DFT results

titanium trialuminide [#194], neutral titanium antisite on the aluminum site, Ti-rich environment, 48 atoms per supercell / optB88-vdW (remark: doubtful: it includes the strain energy of another functional's geometry) / energy of formation: -0.57 eV